crystal; symmetry; theory; magnetization M [μB per atom]
W9O25; P2/m; HSE06; 0.05
TiBi2O5; P2_1; r²SCAN; 0.00